First-principles data

r²SCAN+rVV10 predicts that a NbN(100) [Fm-3m]/GeTe(100) [Fm-3m] stack (remark: this method failed a lab check: work of separation) has a separation work of 1.24 J/m^2.
r²SCAN+rVV10 gives the delafossite-type PtCoO2(01−12)–AgMg(110) interface an interfacial distance of 1.80 Å.
HSE06 with spin–orbit coupling gives the Si0.1875Ge0.8125–Si0.03125Ge0.96875 heterointerface, strained to Ge (001) a conduction band offset of Si0.03125Ge0.96875 with respect to Si0.1875Ge0.8125 of 0.005 eV, a valence band offset of Si0.1875Ge0.8125 with respect to Si0.03125Ge0.96875 of -0.096 eV, a calculated band gap of Si0.1875Ge0.8125 of 0.824 eV and a calculated band gap of Si0.03125Ge0.96875 of 0.733 eV.
r²SCAN with hybrid band edges predicts that the a-Hf0.6Y0.4O1.8/4H-SiC interface (remark: a learned potential made the glass; this method failed a lab check: barrier for electrons) has a conduction band offset of Hf0.6Y0.4O1.8 with respect to 4H-SiC of 0.622 eV.
r²SCAN+rVV10 predicts that the CrB-type YSi(010)–Sr(001) interface has an ideal work of separation (W_sep) of 1.11 J/m^2, a Wad (capped at 2γ_metal) of 0.84 J/m^2, a wetting angle of 0 ° and an interfacial distance of 2.67 Å.
r²SCAN+rVV10 gives a BiInO3(100) [Pna21]/KZnF3(110) [Pm-3m] stack a separation work of 1.69 J/m^2, a smallest cross-interface atomic separation of 1.97 Å and an interfacial dipole of -0.46 eV.
r²SCAN+rVV10 predicts that Sr(111) on Ni2Si(100) (Co2Si structure) has an ideal work of separation (W_sep) of 2.63 J/m^2, a wetting angle of 0 ° and an interfacial distance of 1.92 Å.
r2SCAN predicts that β-Ga2O3(-201) covered by TiRu has an interfacial energy of 0.03 J/m^2.